- amorphous In-Ga oxide (In:Ga = 1:2), O atom (neighbours Ga at 1.82 Å (which has 5 O), Ga at 1.90 Å (5 O), In at 2.14 Å (4 O); 3.18 Å from the defect) at an O vacancy holding one H (charge 0; as H on metal; the missing O was bonded to 1 In and 3 Ga; nearest metals Ga at 1.4 Å, Ga at 2.2 Å, In at 2.3 Å, Ga at 2.7 Å and Ga at 3.3 Å): HSE06 on r²SCAN geometries (remark: a learned potential made the glass; it may ionize in a larger cell; this form is never the stable one in HSE06) integrated s spin density within the atom's PAW sphere 0.010 electrons, n_p↑ − n_p↓ within the atomic PAW sphere 0.053 electrons
- amorphous indium gallium zinc oxide with an atomic ratio of In:Ga:Zn = 2:1:1, O atom (neighbours Ga at 1.83 Å (which has 3 O), Zn at 1.99 Å (4 O), In at 2.18 Å (6 O); 3.35 Å from the defect) at an O vacancy with one H 3.2 Å away (charge 0; as H on metal; the missing O was bonded to 2 Ga and 1 Zn; the metals nearest to the vacant site are Ga at 1.8 Å, In at 1.9 Å, Zn at 1.9 Å, Ga at 3.2 Å and Ga at 3.3 Å): HSE06 on r²SCAN geometries (remark: a learned potential made the glass; this form is never the stable one in HSE06) integrated s spin density within the atom's PAW sphere 0.005 electrons, n_p↑ − n_p↓ within the atomic PAW sphere 0.060 electrons
- amorphous indium gallium zinc oxide with an atomic ratio of In:Ga:Zn = 1:1:2, O atom (neighbours Zn at 1.98 Å (which has 5 O), Zn at 2.03 Å (3 O), Ga at 2.05 Å (5 O), In at 2.09 Å (4 O); 2.38 Å from the defect) at an O vacancy with one H 4.7 Å away (charge 0; as H on metal; the missing O was bonded to 1 In and 2 Zn; the metals nearest to the vacant site are In at 1.6 Å, Zn at 2.2 Å, Zn at 2.4 Å, Zn at 3.1 Å and Ga at 3.4 Å): DFT (r2SCAN) (remark: a learned potential made the glass; it may ionize in a larger cell; this form is never the stable one in HSE06) integrated s spin density within the atom's PAW sphere 0.005 electrons, n_p↑ − n_p↓ within the atomic PAW sphere 0.080 electrons
- amorphous InGaZnO4, O atom (neighbours Ga at 1.86 Å (which has 4 O), Ga at 1.88 Å (4 O), Zn at 2.00 Å (3 O); 3.09 Å from the defect) at an O vacancy holding one H (charge 0; as H on metal; the missing O was bonded to 1 Ga and 2 Zn; nearest metals Zn at 1.8 Å, Ga at 1.9 Å, Zn at 2.0 Å, Zn at 2.7 Å and Zn at 3.3 Å): DFT (r2SCAN) (remark: a learned potential made the glass; it may ionize in a larger cell; this form is never the stable one in HSE06) integrated s spin density within the atom's PAW sphere 0.004 electrons, n_p↑ − n_p↓ within the atomic PAW sphere 0.039 electrons
- amorphous Ga-Zn oxide (Ga:Zn = 1:1), O atom (neighbours Ga at 1.92 Å (which has 4 O), Ga at 1.92 Å (4 O), Zn at 2.14 Å (4 O), Zn at 2.15 Å (5 O); 5.27 Å from the defect) at an O vacancy holding one H (charge 0; as H on metal; the missing O was bonded to 2 Ga and 1 Zn; nearest metals Ga at 1.9 Å, Ga at 2.0 Å, Zn at 3.4 Å, Ga at 3.7 Å and Ga at 3.7 Å): HSE06 on r²SCAN geometries (remark: a learned potential made the glass; this form is never the stable one in HSE06) integrated s spin density within the atom's PAW sphere 0.009 electrons, n_p↑ − n_p↓ within the atomic PAW sphere 0.036 electrons
- amorphous In-Ga-Zn oxide (In:Ga:Zn = 1:4:1), Ga atom (neighbours O at 1.87, 1.89 and 1.91 Å; nearest metal Zn at 3.00 Å; 3.12 Å from the defect) with the most spin in its sphere at an O vacancy holding one H (charge 0; as H on metal; the missing O was bonded to 3 Ga; nearest metals Ga at 1.8 Å, Ga at 2.1 Å, Ga at 2.3 Å, Zn at 2.8 Å and Ga at 3.1 Å): DFT (r2SCAN) (remark: a learned potential made the glass; this form is never the stable one in HSE06) integrated s spin density within the atom's PAW sphere 0.217 electrons, n_p↑ − n_p↓ within the atomic PAW sphere 0.137 electrons, on-site d spin population (PAW sphere) -0.004 electrons
- amorphous Ga2O3, Ga atom (neighbours O at 1.82, 1.83, 1.85 and 1.85 Å; nearest metal Ga at 2.96 Å; 2.15 Å from the defect) at an O vacancy with one H 3.4 Å away (charge 0; as H on metal; the missing O was bonded to 3 Ga; the metals nearest to the vacant site are Ga at 2.2 Å, Ga at 2.4 Å, Ga at 2.6 Å, Ga at 3.1 Å and Ga at 3.3 Å): LAK on r²SCAN geometries (remark: a learned potential made the glass; this form is never the stable one in HSE06) integrated s spin density within the atom's PAW sphere -0.001 electrons, n_p↑ − n_p↓ within the atomic PAW sphere -0.002 electrons, on-site d spin population (PAW sphere) 0.000 electrons
- amorphous indium gallium zinc oxide with an atomic ratio of In:Ga:Zn = 1:3:6, O atom (neighbours Ga at 1.90 Å (which has 3 O), Ga at 2.02 Å (5 O), Ga at 2.04 Å (4 O), Zn at 2.06 Å (4 O); 3.06 Å from the defect) at an O vacancy holding one H (charge 0; as H on metal; the missing O was bonded to 1 Ga and 3 Zn; nearest metals Zn at 1.8 Å, Zn at 2.0 Å, Ga at 2.2 Å, Zn at 2.5 Å and Zn at 3.2 Å): HSE06 on r²SCAN geometries (remark: a learned potential made the glass; this form is never the stable one in HSE06) integrated s spin density within the atom's PAW sphere 0.008 electrons, n_p↑ − n_p↓ within the atomic PAW sphere 0.046 electrons